compound, case, theory, remark, total binding energy of the two co-adsorbed molecules before reaction (negative if bound) [eV], "net reaction energy including product desorption, relative to the separated reactants [eV]", "ΔE (separated reactants → separated products, best site) [eV]", "reaction energy from the separated reactants to the adsorbed products, before desorption [eV]"
α-quartz SiO2(0001) with 9.7 geminal silanols per nm², "etch step (*O)2SiF(OH) + HF(g) + HF(g) → (*O)SiF2(OH) + *OH + HF(g) (HF breaking the Si-O back bond, with a second HF as the proton's relay), 1.44 nm² cell", RPBE//r²SCAN+rVV10, not checked against measurements, -0.66, 0.31, -0.04, 0.07